First-principles data

Tm2CdGe2 [P4/mbm], holes
functional: HSE06
max. power factor/τ (T = 300 K): 0.017 ×10¹⁰ W/(m K² s)
max. power factor/τ (T = 600 K): 0.21 ×10¹⁰ W/(m K² s)
max. power factor/τ (T = 900 K): 1.1 ×10¹⁰ W/(m K² s)

KNaMoO2F4 [P4/nmm], holes
functional: r²SCAN + SOC
remark: The holes are so heavy that they may hop rather than move in bands, which the calculation assumes
max. power factor/τ (T = 300 K): 11 ×10¹⁰ W/(m K² s)
max. power factor/τ (T = 600 K): 8.9 ×10¹⁰ W/(m K² s)
max. power factor/τ (T = 900 K): 6.8 ×10¹⁰ W/(m K² s)

Ta12WO33 [C2], electrons
functional: r²SCAN + SOC
max. power factor/τ (T = 300 K): 4.1 ×10¹⁰ W/(m K² s)
max. power factor/τ (T = 600 K): 7.7 ×10¹⁰ W/(m K² s)
max. power factor/τ (T = 900 K): 11 ×10¹⁰ W/(m K² s)

SeS2 [P1], electrons
functional: HSE06 + SOC
max. power factor/τ (Seebeck magnitude ≥ 100 μV/K, T = 300 K): 6.4 ×10¹⁰ W/(m K² s)